Computed values

compound; symmetry; functional; enthalpy of formation [eV per atom]
Ni3ZnB4O10; P1, triclinic; r2SCAN+U; -2.09
CaTlTeI; R3m, rhombohedral; r2SCAN+rVV10; -1.29
HfGaAl intermetallic; Imma, orthorhombic; r²SCAN; -0.49
BaB2Te2S6; P-1, triclinic; r2SCAN+rVV10; -0.63